Relaxed structures from a DFT study of a recoiling Te atom in Sb2Te3; tetradymite structure, bonded to 3 Sb, 140-atom cell at 0 K, at r2SCAN+rVV10's lattice, 42° from pointing at a bonded neighbour, on a line that passes 0.2 Å from the Te atom 4.3 Å ahead

They can include metastable forms, forms that only their symmetry keeps from distorting, and reference structures, such as a clean host or a free molecule. Many lattices were held, and may come from another functional. Learned potentials proposed many of the starting structures, and made any amorphous part.

A supercell after a recoil (56 Sb and 84 Te atoms), relaxed in r2SCAN:
140
Lattice="-10.7144 -8.6604 -10.3616 -6.4286 13.6091 -10.3616 8.5715 -12.3719 -10.3616" pbc="T T T"
Te -6.409 -6.079 -27.367
Te -4.294 -14.796 -24.403
Te -6.427 -11.06 -24.399
Te -8.522 -7.273 -24.417
Te -4.264 -7.335 -24.412
Te -2.063 -3.628 -24.399
Te -6.328 -3.538 -24.423
Te -10.574 -3.398 -24.389
Te -12.819 0.171 -24.324
Sb -8.524 -4.712 -22.763
Sb -4.265 -12.3 -22.714
Sb -6.437 -8.552 -22.698
Sb -2.112 -8.577 -22.703
Sb -4.223 -4.878 -22.743
Sb -6.188 -1.083 -22.668
Sb -1.996 -1.196 -22.645
Sb -10.597 -0.676 -22.621
Te -2.097 -13.531 -20.775
Te -8.537 -9.839 -20.754
Te -10.619 -6.058 -20.764
Te -4.293 -2.367 -20.78
Te -2.095 -20.958 -20.653
Te -4.255 -17.242 -20.711
Te -6.414 -13.548 -20.73
Te -4.259 -9.826 -20.741
Te -6.378 -6.092 -20.724
Te -2.119 -6.112 -20.731
Te -12.785 -2.343 -20.663
Te -8.531 -2.315 -20.685
Te -6.463 1.343 -20.667
Te -2.087 1.302 -20.67
Te 0.049 -2.442 -20.649
Te -15.014 1.275 -20.6
Te -10.985 1.28 -20.375
Sb 0.069 -14.765 -18.857
Sb -2.117 -11.039 -18.811
Sb -8.506 -7.335 -18.796
Sb -4.27 -7.336 -18.778
Sb -10.657 -3.596 -18.762
Sb -6.465 -3.597 -18.761
Sb -4.35 0.125 -18.77
Sb -2.122 -18.471 -18.715
Sb -4.237 -14.748 -18.739
Sb -6.407 -11.067 -18.748
Sb 0.034 -7.392 -18.739
Sb -8.581 0.102 -18.675
Sb 0.001 0.054 -18.71
Sb -6.429 3.792 -18.704
Sb -2.111 3.782 -18.728
Sb -2.127 -3.673 -18.614
Sb 2.15 -3.679 -18.619
Sb -14.995 3.767 -18.648
Sb -10.736 3.849 -18.565
Sb -12.921 0.004 -18.529
Te 0.218 -12.285 -17.304
Te -2.055 -15.918 -17.062
Te -4.221 -12.294 -17.057
Te -6.393 -8.61 -17.066
Te -2.104 -8.634 -17.06
Te 2.202 -8.625 -17.109
Te -8.52 -4.903 -17.049
Te -4.3 -4.902 -17.026
Te -0.054 -4.929 -16.973
Te -6.421 -1.158 -17.023
Te -2.151 -1.163 -17.037
Te 2.165 -1.191 -16.968
Te -4.251 2.548 -17.027
Te 0.035 2.564 -17.026
Te -10.702 6.33 -16.966
Te -6.401 6.273 -17.022
Te 4.133 -5.015 -16.871
Te -10.685 -1.214 -16.946
Te -12.874 2.544 -16.899
Te -8.553 2.571 -16.947
Te -1.205 -12.473 -14.378
Te 0.271 -10.034 -14.324
Te -8.546 -2.428 -14.059
Te -4.255 -2.397 -14.071
Te -6.365 1.336 -14.077
Te -2.055 1.394 -14.077
Te -4.2 5.092 -14.06
Te 2.378 -13.57 -14.003
Te -4.377 -9.872 -13.972
Te -8.606 -9.841 -14.003
Te 4.363 -9.84 -14.003
Te -6.398 -6.164 -14.018
Te -2.158 -6.171 -13.985
Te 2.082 -6.18 -13.989
Te -10.679 -6.14 -14.022
Te 0.021 -2.39 -14.048
Te -10.705 1.304 -14.049
Te -8.527 5.032 -14.046
Te -6.375 8.747 -13.991
Sb 2.236 -11.067 -12.365
Sb -6.388 -3.649 -12.363
Sb -2.134 -3.618 -12.363
Sb 2.174 -3.635 -12.352
Sb -8.518 0.056 -12.381
Sb -4.207 0.117 -12.399
Sb 0.051 0.13 -12.384
Sb -6.341 3.8 -12.361
Sb -1.983 3.922 -12.396
Sb 6.484 -11.069 -12.276
Sb -6.559 -10.987 -12.277
Sb -4.291 -7.371 -12.265
Sb 4.298 -7.353 -12.303
Sb -8.555 -7.343 -12.288
Sb -10.698 -3.646 -12.343
Sb -8.513 7.464 -12.327
Sb -4.239 7.496 -12.29
Sb -2.648 -11.478 -12.236
Sb -0.035 -7.331 -12.229
Sb -6.414 11.173 -12.222
Te -6.343 -1.161 -10.455
Te -4.128 2.619 -10.475
Te 0.002 -4.958 -10.41
Te -8.542 -4.902 -10.391
Te -4.263 -4.877 -10.356
Te -2.073 -1.16 -10.403
Te -8.516 2.564 -10.416
Te -6.431 -8.58 -10.278
Te -2.181 -8.638 -10.251
Te 2.149 -8.622 -10.334
Te -6.377 6.258 -10.343
Sb -6.271 1.376 -8.549
Sb -2.13 -6.197 -8.435
Sb -6.423 -6.088 -8.366
Sb 2.18 -6.136 -8.358
Sb -4.209 -2.383 -8.405
Sb -2.067 1.366 -8.431
Sb -4.208 5.061 -8.409
Sb -0.006 -2.37 -8.338
Te -4.211 0.12 -6.754
Te 4.341 -7.322 -6.667
Te -6.371 -3.591 -6.718
Te -2.108 -3.602 -6.692
Te 2.169 -3.65 -6.682
Te 0.048 0.082 -6.705
Te -2.087 3.771 -6.689
Te -2.063 -1.169 -3.621

A supercell after a recoil (56 Sb and 84 Te atoms), relaxed in r2SCAN:
140
Lattice="-10.7144 -8.6604 -10.3616 -6.4286 13.6091 -10.3616 8.5715 -12.3719 -10.3616" pbc="T T T"
Te -6.405 -6.151 -27.312
Te -2.115 -3.622 -24.47
Te -4.245 -7.363 -24.421
Te -8.537 -7.322 -24.394
Te -6.436 -3.608 -24.425
Te -10.665 -3.54 -24.394
Te -12.772 0.122 -24.428
Te -6.323 -10.91 -24.304
Sb -4.259 -4.886 -22.766
Sb -2.118 -1.119 -22.824
Sb -2.069 -8.593 -22.701
Sb -8.566 -4.819 -22.725
Sb -6.371 -1.175 -22.678
Sb -10.568 -0.917 -22.696
Sb -4.118 -12.296 -22.599
Sb -6.353 -8.501 -22.648
Te -4.366 -2.304 -20.905
Te -2.129 -6.077 -20.811
Te -12.769 -2.361 -20.779
Te -0.006 -2.339 -20.832
Te -2.138 1.326 -20.754
Te -14.953 1.375 -20.778
Te -10.655 1.398 -20.761
Te -2.111 -20.96 -20.692
Te -2.063 -13.538 -20.685
Te -8.502 -9.802 -20.712
Te -4.219 -9.795 -20.705
Te -10.678 -6.1 -20.726
Te -6.384 -6.022 -20.707
Te -8.556 -2.348 -20.728
Te -6.449 1.344 -20.741
Te -4.146 -17.288 -20.641
Te -6.335 -13.528 -20.645
Sb 2.168 -3.521 -18.952
Sb -2.179 -3.554 -18.904
Sb -12.78 0.139 -18.855
Sb -4.266 -7.307 -18.752
Sb 0.041 -7.332 -18.84
Sb -10.688 -3.63 -18.761
Sb -4.309 0.148 -18.766
Sb -0.019 0.118 -18.779
Sb -2.1 3.805 -18.77
Sb -2.073 -18.532 -18.673
Sb -4.196 -14.772 -18.659
Sb 0.089 -14.767 -18.663
Sb -6.382 -11.058 -18.738
Sb -2.073 -11.041 -18.709
Sb -8.54 -7.323 -18.741
Sb -6.444 -3.615 -18.748
Sb -8.549 0.1 -18.726
Sb -6.411 3.79 -18.723
Sb -15.01 3.765 -18.643
Sb -10.713 3.82 -18.587
Te -0.072 -4.722 -17.323
Te -6.375 -8.544 -17.053
Te -2.085 -8.533 -17.072
Te 2.166 -8.542 -17.117
Te -4.249 -4.809 -17.091
Te -10.703 -1.153 -17.073
Te -2.158 -1.153 -17.118
Te 2.077 -1.201 -17.056
Te -2.064 -15.997 -16.986
Te -4.19 -12.294 -17.011
Te 0.051 -12.287 -17.013
Te -8.525 -4.851 -17.045
Te -6.403 -1.124 -17.046
Te -12.9 2.47 -16.979
Te -8.532 2.531 -16.973
Te 0.014 2.536 -17.032
Te -4.248 2.558 -17.049
Te -6.366 6.248 -17.038
Te -10.66 6.25 -16.958
Te 0.652 -6.202 -14.57
Te 3.315 -5.689 -14.207
Te 2.132 -13.502 -14.103
Te -8.528 -9.772 -14.086
Te -2.104 1.308 -14.052
Te -8.516 5.016 -14.064
Te -4.221 5.053 -14.061
Te -6.374 8.762 -14.085
Te -0.125 -9.964 -13.997
Te -4.223 -9.871 -14.035
Te 4.339 -9.79 -14.013
Te -10.652 -6.103 -14.01
Te -6.398 -6.138 -13.961
Te -8.473 -2.416 -14.016
Te -4.225 -2.409 -14.011
Te 0.076 -2.423 -13.971
Te -10.648 1.292 -14.012
Te -6.369 1.293 -14.029
Te -2.396 -6.182 -13.91
Te -12.632 -2.435 -13.928
Sb -2.238 -11.536 -12.568
Sb 2.097 -11.075 -12.372
Sb -6.4 -11.039 -12.423
Sb 0.044 0.067 -12.402
Sb -6.356 3.781 -12.355
Sb -2.046 3.832 -12.388
Sb -8.546 7.501 -12.398
Sb -4.225 7.532 -12.385
Sb -6.383 11.221 -12.424
Sb 6.468 -11.076 -12.305
Sb -8.55 -7.34 -12.28
Sb -10.541 -3.674 -12.287
Sb -6.343 -3.642 -12.283
Sb -2.093 -3.648 -12.284
Sb 2.39 -3.535 -12.264
Sb -8.469 0.052 -12.295
Sb -4.228 0.057 -12.324
Sb -0.233 -7.557 -12.243
Sb -4.398 -7.456 -12.197
Sb 4.517 -7.459 -12.202
Te 2.156 -8.577 -10.38
Te -6.372 -1.173 -10.351
Te -8.508 2.552 -10.386
Te -4.227 2.552 -10.382
Te -6.388 6.291 -10.43
Te -6.468 -8.641 -10.252
Te -8.472 -4.906 -10.286
Te -4.258 -4.91 -10.305
Te 0.03 -4.939 -10.343
Te -2.096 -1.167 -10.337
Te -2.249 -8.7 -10.21
Sb -2.071 -6.21 -8.452
Sb -4.193 5.079 -8.515
Sb 2.195 -6.112 -8.387
Sb 0.021 -2.46 -8.399
Sb -4.201 -2.409 -8.354
Sb -2.078 1.331 -8.401
Sb -6.327 1.367 -8.379
Sb -6.38 -6.157 -8.31
Te -4.172 7.594 -6.913
Te 4.338 -7.357 -6.667
Te -2.075 -3.637 -6.69
Te 2.191 -3.634 -6.685
Te -4.223 0.119 -6.675
Te 0.054 0.086 -6.709
Te -2.128 3.825 -6.712
Te -6.352 -3.64 -6.631
Te -2.098 -1.107 -3.734

A supercell after a recoil (56 Sb and 84 Te atoms), relaxed in r2SCAN:
140
Lattice="-10.7144 -8.6604 -10.3616 -6.4286 13.6091 -10.3616 8.5715 -12.3719 -10.3616" pbc="T T T"
Te -6.398 -6.16 -27.346
Te -2.09 -3.617 -24.457
Te -4.225 -7.365 -24.429
Te -8.509 -7.329 -24.398
Te -6.374 -3.61 -24.431
Te -10.616 -3.542 -24.42
Te -12.76 0.107 -24.427
Te -4.078 -14.833 -24.296
Te -6.337 -10.928 -24.301
Sb -4.222 -4.887 -22.77
Sb -2.099 -1.115 -22.788
Sb -2.06 -8.593 -22.71
Sb -6.334 -8.504 -22.65
Sb -8.524 -4.817 -22.732
Sb -6.334 -1.182 -22.669
Sb -10.555 -0.93 -22.703
Sb -4.133 -12.284 -22.596
Te -4.348 -2.325 -20.893
Te -10.644 -6.108 -20.763
Te -2.1 -6.103 -20.794
Te -12.731 -2.377 -20.828
Te -0.001 -2.356 -20.811
Te -14.969 1.341 -20.779
Te -2.132 -20.962 -20.702
Te -4.163 -17.285 -20.662
Te -2.051 -13.543 -20.695
Te -8.482 -9.767 -20.681
Te -4.207 -9.813 -20.723
Te -6.358 -6.032 -20.699
Te -8.541 -2.361 -20.726
Te -6.458 1.33 -20.714
Te -2.133 1.32 -20.748
Te -10.7 1.353 -20.716
Te -6.336 -13.53 -20.64
Sb 0.064 -7.369 -18.872
Sb -2.132 -3.57 -18.863
Sb 2.143 -3.572 -18.912
Sb -12.821 0.091 -18.871
Sb -10.668 -3.626 -18.762
Sb -4.311 0.148 -18.765
Sb -2.073 -18.533 -18.684
Sb -4.194 -14.761 -18.69
Sb 0.087 -14.777 -18.676
Sb -6.354 -11.064 -18.726
Sb -2.048 -11.061 -18.709
Sb -8.517 -7.329 -18.745
Sb -4.246 -7.315 -18.747
Sb -6.437 -3.613 -18.736
Sb -8.569 0.086 -18.707
Sb -0.004 0.089 -18.744
Sb -15.004 3.763 -18.71
Sb -6.409 3.788 -18.731
Sb -2.103 3.787 -18.745
Sb -10.725 3.784 -18.567
Te 2.242 -8.642 -17.221
Te -0.058 -4.772 -17.249
Te -2.05 -8.562 -17.08
Te -4.241 -4.839 -17.085
Te -10.735 -1.19 -17.059
Te -2.151 -1.172 -17.095
Te 2.091 -1.232 -17.064
Te -2.044 -15.991 -17.003
Te -4.176 -12.301 -17.009
Te 0.077 -12.299 -17.042
Te -6.361 -8.554 -17.047
Te -8.522 -4.849 -17.042
Te -6.405 -1.127 -17.036
Te -12.916 2.449 -17.01
Te -8.548 2.513 -16.964
Te -4.237 2.541 -17.037
Te 0.036 2.526 -17.021
Te -10.658 6.246 -16.972
Te -6.371 6.246 -17.034
Te 0.832 -6.676 -14.716
Te 3.232 -5.587 -14.167
Te 2.154 -13.5 -14.073
Te -8.525 -9.804 -14.082
Te -6.359 1.272 -14.073
Te -2.063 1.281 -14.072
Te -8.512 5.014 -14.074
Te -4.208 5.029 -14.091
Te -6.375 8.752 -14.085
Te -4.229 -9.904 -14.036
Te 4.309 -9.78 -14.017
Te -6.405 -6.178 -14.002
Te -10.648 -6.113 -14.014
Te -4.221 -2.458 -14.049
Te 0.085 -2.459 -13.988
Te -8.487 -2.435 -14.047
Te -10.666 1.284 -14.032
Te -0.177 -10.033 -13.946
Te -2.322 -6.235 -13.905
Sb -2.276 -11.558 -12.543
Sb -6.411 -11.054 -12.396
Sb -8.469 0.036 -12.359
Sb -4.22 0.006 -12.368
Sb 0.08 0.077 -12.369
Sb -6.35 3.76 -12.389
Sb -2.012 3.799 -12.442
Sb -8.533 7.496 -12.395
Sb -4.211 7.507 -12.404
Sb -6.381 11.215 -12.426
Sb 2.109 -11.074 -12.331
Sb 6.464 -11.057 -12.328
Sb -8.544 -7.365 -12.277
Sb -4.376 -7.431 -12.258
Sb -10.549 -3.678 -12.29
Sb -6.342 -3.667 -12.312
Sb -2.074 -3.67 -12.287
Sb -0.233 -7.579 -12.209
Sb 4.522 -7.419 -12.227
Sb 2.311 -3.499 -12.233
Te -6.384 6.261 -10.45
Te 0.051 -4.94 -10.361
Te -6.354 -1.216 -10.428
Te -2.078 -1.19 -10.381
Te -8.498 2.536 -10.406
Te -4.196 2.505 -10.445
Te -6.464 -8.65 -10.253
Te 2.155 -8.6 -10.337
Te -8.467 -4.93 -10.303
Te -4.251 -4.926 -10.326
Te -2.245 -8.707 -10.212
Sb -4.182 5.035 -8.604
Sb -6.296 1.316 -8.478
Sb -2.085 -6.226 -8.447
Sb 2.214 -6.126 -8.358
Sb 0.031 -2.457 -8.399
Sb -4.186 -2.424 -8.374
Sb -2.061 1.325 -8.412
Sb -6.381 -6.162 -8.338
Te -4.208 7.496 -6.928
Te -2.125 3.8 -6.751
Te 4.358 -7.36 -6.657
Te -6.33 -3.639 -6.658
Te -2.073 -3.634 -6.699
Te 2.201 -3.635 -6.682
Te -4.21 0.1 -6.716
Te 0.063 0.084 -6.709
Te -2.099 -1.113 -3.73
